Simulation summary

Formula & Symmetry & Case & Theory & Remark & Result \\
\hline
reactant complex of the gas-phase abstraction Ir(acac)3 + CH3 → Ir(CH3C(O)CHC(CH2)O)(acac)2 + CH4 & - & doublet; acac: acetylacetonate & PBE0-D3(BJ)//ωB97X-D3(BJ) & not checked against measurements & ΔH_298 with respect to the isolated reactants -8.8 kJ mol⁻¹ \\
zinc-blende ZnSe & - & copper replacing zinc, charge -1 & r2SCAN meta-GGA & - & Se Bader charge averaged over 4 atoms located 2.4 Å from the center of the defect -0.77 e; Zn Bader charge averaged over 11 atoms located 4.0 Å from the center of the defect 0.79 e \\
wurtzite AlN with 16.7% In and 16.7% La on the cation sublattice & - & stress-free, one quasi-random Al32In8La8N48 cell & r2SCAN meta-GGA & - & static dielectric constant in the c-plane, strain-clamped 12.05; ε$_∥$(0) for E ∥ c at fixed strain 13.86 \\
the reaction CH2CHCH* → CH2CCH* + H* on Rh(100) & - & - & rev-vdW-DF2 & not checked against measurements & ΔE$_{rxn}$ (species adsorbed separately) -0.34 eV \\
H at an interstitial site in amorphous In-Sn-Zn oxide (In:Sn:Zn = 1:1:1 at. ratio) & - & charge +1, as a hydroxyl whose O is bonded to Zn at 1.99 Å, Sn at 2.08 Å, Zn at 2.28 Å, with the next O 1.56 Å from H & r2SCAN meta-GGA & a learned potential made the glass; this method's wavenumbers just missed their lab check & harmonic O–H stretch wavenumber 2695 cm^-1; oxygen–hydrogen bond length 1.017 angstrom; net charge on H by Bader partitioning 0.62 e \\
bimolecular gas-phase abstraction step Br + Ga(C$_2$H$_5$)$_3$ → Ga(CH$_3$CH)(C$_2$H$_5$)$_2$ + HBr & - & - & transition-state theory with Eckart tunneling on r2SCAN-D4//ωB97X-D3(BJ) & a lower saddle may exist; the pair may be trapped as a complex & log₁₀[k$_∞$(100 °C)/(cm³ molec⁻¹ s⁻¹)] -10.3; log₁₀[k$_∞$(200 °C)/(cm³ molec⁻¹ s⁻¹)] -10.4; log₁₀[k$_∞$(300 °C)/(cm³ molec⁻¹ s⁻¹)] -10.4; log₁₀[k$_∞$(400 °C)/(cm³ molec⁻¹ s⁻¹)] -10.4 \\
H/Si(110) at a coverage of one H on every top-layer Si atom & - & etch step (*Si)(*SiH)2Si• + Br2(g) → (*Si)(*SiH)2SiBr + Br(g) (the dangling bond taking Br from Br2), 1.25 nm² cell & r2SCAN+rVV10 & its k-points omit Γ, so the gap may be too wide & HOMO level of the slab before the etch step (E$_{vac}$ = 0) -5.07 eV; lowest unoccupied level of the slab relative to the vacuum level before reaction -3.87 eV; top of the slab's occupied states relative to vacuum at the end of the step, with any evolved gas removed -5.47 eV; slab LUMO energy vs. vacuum after reaction, with any gas-phase product removed -3.39 eV \\
Zr(NEtMe)4 adsorbed on Si0.5Ge0.5(100), with OH on each dimer's Si and H on its Ge, on alternate sides of the row & - & coverage 0.41 per nm², intact & r2SCAN+rVV10 & one random arrangement of the alloy; at best metastable, as a reacted form is lower in r2SCAN+rVV10 & d$_{min}$(H···N) for O-H···N hydrogen bonds donated by the surface 1.84 angstrom; largest Zr-N bond length change, adsorbed minus free molecule 0.049 angstrom; largest C-N bond length change, adsorbed minus free molecule 0.021 angstrom \\
gallium zinc oxide (amorphous, 1 Ga per 5 Zn) & - & Zn atom (neighbours O at 1.97 and 2.02 Å; H at 1.67 Å; nearest metal Ga at 2.70 Å; 1.67 Å from the defect) at an O vacancy with one H 2.5 Å away (charge -1; as H on metal; the missing O was bonded to 1 Ga and 3 Zn; the metals nearest to the vacant site are Ga at 1.6 Å, Zn at 1.6 Å, Zn at 1.7 Å, Zn at 2.5 Å and Ga at 3.2 Å) & LAK on r2SCAN geometries & such values missed their lab check; a learned potential made the glass; metals trap two of the electrons, and in HSE06 such forms are almost never as stable as charge +1 & ⁶⁷Zn NMR quadrupolar coupling parameter C_Q 12.9 MHz; electric-field-gradient (EFG) asymmetry η 0.69 \\
hexagonal NbN & P$\bar{6}$m2 & vacancy-mediated tantalum diffusion, on Nb's site, paired with a vacancy of Nb & PBEsol on r2SCAN geometries & not checked against measurements & binding energy of the solute–vacancy pair (positive values mean binding) 0.01 eV \\
the reaction cyclo[C(CH3)(SiI2)CHCHCHCH]* → cyclo[C(CH3)(SiI)CHCHCHCH]* + I* on Si-terminated HfSi(210) (axes b < c < a) & - & - & harmonic transition-state theory on r2SCAN+rVV10//rev-vdW-DF2 & the same calculation in rev-vdW-DF2 missed its lab check on barriers & log10(k$_f$/s⁻¹) at 200 °C 12.1; log10(k$_f$/s⁻¹) at 300 °C 12.4; log10(k$_f$/s⁻¹) at 400 °C 12.5; log10 of the reverse rate constant in s⁻¹ at 300 °C, per site at unit coverages 9.1 \\
a-SnO$_2$ & - & reaction Sn-O + H2O → Sn-OH + H-O of one molecule with one Sn-O bond, lowest found in a search over such bonds & rev-vdW-DF2 on r2SCAN+rVV10 geometries & barely checked against measurements; a learned potential made the glass; probably about 0.2 eV too low, to judge by coupled cluster on molecules; the search is unsure in glasses with a metal; the molecule may have easier ways to react; the attacked bond doesn't fully break & transition-state energy relative to the gas-phase molecule and pristine glass -0.32 eV \\
unmodified MgO (100) surface & - & ordered monolayer of the amine C4H11N (R-NH2 → RNH2*, R = butyl), 3.79 molecules per nm², 1 per cell & rev-vdW-DF2 & this kind of calculation missed its lab check; such changes were mostly too negative & Φ$_{coated}$ − Φ$_{uncoated}$ (step in E$_{vac}$ at zero band bending) -1.57 eV \\
gas-phase abstraction Rh(MeCp)(chd) + F → Rh(cyclo[C(CH2)CHCHCHCH])(chd) + HF & - & chd: 1,3-cyclohexadiene & r2SCAN-D4//ωB97X-D3(BJ) & the same calculation in ωB97M-V missed its lab check on activation energies & ΔH‡ (298 K, doublet path, vs. separated reactants) -194.1 kJ mol⁻¹ \\
β-Si$_3$N$_4$ & P6$_3$/m & titanium–carbon complex (Ti$_{Si}$–C$_{Si}$), charge +1, spin 1/2, about C1 symmetry, nucleus: N with 2 Si at 1.72 Å, with the most spin & HSE06 hybrid DFT & - & l = 1 component of the spin population in the atom's PAW sphere 0.508 electrons \\
the reaction CH2CCH2* → CH2CCH* + H* on Co(0001) & - & - & harmonic transition-state theory on r2SCAN+rVV10//rev-vdW-DF2 & the same calculation in rev-vdW-DF2 missed its lab check on barriers; the program warned about an electronic state; the saddle is mainly another motion than the bond's breaking & log10(k$_f$/s⁻¹) at 200 °C 11.4; log10(k$_f$/s⁻¹) at 300 °C 11.7; log10(k$_f$/s⁻¹) at 400 °C 11.8 \\
exchange reaction Ga(C$_2$H$_5$)$_2$(CH$_3$)(g) + Al(CH$_3$)$_3$(g) → Ga(C$_2$H$_5$)(CH$_3$)$_2$(g) + Al(C$_2$H$_5$)(CH$_3$)$_2$(g) & - & - & ωB97X-D3(BJ) & - & Ga–C internuclear separation for the new bond in the first-listed product 1.97 angstrom; Mayer's bond order for the new gallium-carbon bond in the first-listed product 1.05; Hirshfeld charge of Ga in the first product 0.51 e; length of the newly formed Al–C bond in the second product 1.96 angstrom; Al-C Mayer BO (bond formed, product 2) 1.01; Hirshfeld partial charge q(Al) in the second product 0.58 e \\
ferroelectric orthorhombic HfO$_2$ & - & vacancy–titanium complex (Vac$_{O}$–Ti$_{Hf}$), charge -2, spin 1, on the O site with 4 Hf at a mean 2.18 Å, about C1 symmetry, nucleus: Hf with 6 O at 2.03 to 2.23 Å, 3.72 Å from the atom with the most spin & r2SCAN on HSE06 geometries & the electron may be partly the host's own & local spin population from Voronoi analysis 0.025 electrons \\
In-Ga-Zn oxide (amorphous, 2:3:1 metal atomic ratio) & - & O atom (bonded to 2 In, 1 Ga and 1 Zn; 3.49 Å from the defect) at an O vacancy holding one H (charge +1; as H on metal; the missing O was bonded to 2 Ga and 1 Zn; nearest metals Ga at 1.7 Å, Ga at 1.7 Å, Zn at 2.6 Å, Ga at 3.5 Å and Zn at 3.5 Å) & r2SCAN meta-GGA & such values missed their lab check; a learned potential made the glass; includes a lasting rearrangement of the glass & C_Q(¹⁷O) -0.86 MHz; electric-field-gradient (EFG) asymmetry η 0.77 \\
gas-phase reaction [Mg(OMe)2]2 → 2 Mg(OMe)2 & - & - & a collision-limit estimate on ωB97M(2)//PBE0-D3(BJ) & not checked against measurements & log10(k∞,max/s⁻¹) at 200 °C -13.6; log10(k∞,max/s⁻¹) at 300 °C -8.2; log10(k∞,max/s⁻¹) at 400 °C -4.4 \\
the reaction 5 TiCpCl3(g) + 31/2 Si2H6(g) → Ti5Si3(s) + 5 cyclo[CH(SiH3)CHCHCHCH](g) + 15/2 SiCl2(g) + 8 H2(g) + 31/2 SiH4(g) & - & - & rev-vdW-DF2 & this method missed its lab check, putting depositions too far uphill & electronic reaction energy ΔE$_r$ 14.23 eV; ΔG$_{rxn}$ (200 °C, each gas at 1 bar) 4.41 eV; ΔG$_{rxn}$ (300 °C, each gas at 1 bar) 2.59 eV; ΔG$_{rxn}$ (400 °C, each gas at 1 bar) 0.81 eV \\
zinc-blende ZnS(110), with one H2S for each top Zn, a third of them split into SH and H & - & reaction S-H* + InMe3 → S-InMe2* + CH4 (first ligand exchange), 1.22 nm² cell & r2SCAN+rVV10 & - & Bader charge of the reacting H atom at the transition state 0.25 e; Bader charge of the reacting In atom at the transition state 1.28 e; Bader charge of the reacting C atom at the transition state -0.42 e \\
a-MgSiO$_3$ & - & reaction Mg-O + H2 → Mg-H + H-O of one molecule with one Mg-O bond, at one 2.01 Å bond picked for a low transition state, with the attacked Mg bonded to 4 O, and the leaving O to 1 Si and 3 Mg at angles of 88°, 91° and 122° to the bond & PBE0-D3(BJ) on r2SCAN+rVV10 geometries & a learned potential made the glass & computed band gap at Γ of the host cell before the molecule is added 6.43 eV; computed Γ-point electronic gap of the cell in the initial state (molecule in place, not yet reacted) 6.47 eV; computed supercell band gap at Γ in the product state 5.74 eV \\
isolated Au adatom on Ru(10$\bar{1}$0) & - & - & transition-state theory on RPBE with PBEsol's prefactor & the same calculation in r2SCAN+rVV10 missed its lab check on barriers; the program warned about an electronic state; the slab's magnetism may be an artefact & site-to-site jump frequency per path along the easiest direction at 25 °C 2.5e+09 s⁻¹; site-to-site jump frequency per path along the easiest direction at 100 °C 1.1e+10 s⁻¹; site-to-site jump frequency per path along the easiest direction at 250 °C 5.4e+10 s⁻¹; site-to-site jump frequency per path along the easiest direction at 400 °C 1.4e+11 s⁻¹ \\